| Crystal | Symmetry | System | Method | Remark | Result | experiment |
|---|---|---|---|---|---|---|
| strontium hafnium manganese oxide Sr₂HfMnO₆ | P4/mmm | at the lattice parameters of Sr₂HfTiO₆ | PBEsol | doubtful | density of states within about 0.2 eV of the Fermi energy 0.180 states/eV per atom; spin polarisation in the vicinity of the Fermi level 68.97 % | - |
| lanthanum yttrium oxide | P-3m1 | - | PBE0@PBE | - | calculated smallest direct gap 6.477 eV | - |
| manganese nickel fluoride MnNiF₄ | Cmmm | -2% biaxial strain parallel to (001) | PET-OMat-S (machine-learned potential) | - | V/N 12.3 Å3/atom | - |
| NbMo | R-3m | - | WC | doubtful: it includes the strain energy of another functional's geometry | energy relative to the Cmmm ordering -10.09 meV per atom | - |
| Au-In-Sn compound AuIn₂Sn₂ | C2/c | - | PET-OMat-S (machine-learned potential) | without LO-TO splitting | highest optical phonon frequency at Γ 131 cm-1 | - |
| SnGe₃Si₈ | P3m1 | -1.2% biaxial strain parallel to (0001) | PBEsol | - | elastic strain energy 3.799 meV per atom; mean in-plane stress σ∥ (positive = tensile) -2.361 GPa | - |
| Ga4AlAs4Sb | Imm2 | -3.6% uniaxial strain along [001], other dimensions held | GFN1-xTB (tight binding) | - | elastic strain energy 8.159 meV per atom; stress along the uniaxial loading direction (positive for tension) -3.015 GPa | - |
| ZrSiO4 | I41md | - | LDA | - | formation enthalpy -3.31 eV per atom | ZrSiO4 (phase not stated): formation enthalpy = -2033.4 kJ/mol (298 K) |
| lead tin titanium oxide Pb₂SnTiO₆ | R3m | - | LDA | - | hole effective mass (harmonic mean over directions) 0.734 m_e | - |
| palladium nickel germanide PdNiGe₂ | Pmn2₁ | +3.6% (001) biaxial strain, out-of-plane dimension fixed | PBE | - | nearest-neighbor distance averaged over all atoms 2.482 Å; minimum first-shell coordination distance d_min of Pd 2.473 Å; maximum first-shell bond length around palladium 3.058 Å | - |
| SiO2 | Fddd | +1% biaxial strain in the (001) plane | PBEsol | - | orientationally averaged electronic relative permittivity εr,∞ 2.368; static refractive index n(0) averaged over directions 1.539; lowest zone-center optical phonon frequency (negative if imaginary) -26.60 cm-1 | unstrained SiO2 (amorphous): electronic permittivity = 2.13; unstrained SiO2 (amorphous, fused quartz): refractive index = 1.47 (approximate) |
| InGa₃P₃As | Cm | -3% biaxial strain parallel to (001) | LDA | - | calculated smallest direct gap 0.724 eV | - |